First-principles data

Formula, Case, Theory, Remark, Mean tilt of the tails from the surface normal [degrees]
bare Cu(100), "ordered monolayer of the thiol C7H8S (R-SH → RS* + ½ H2, R = benzyl), 5.26 molecules per nm², 2 per cell", rev-vdW-DF2, this kind of calculation missed its lab check; without the metal adatoms that real thiolates bind; such tilts were far too large, 17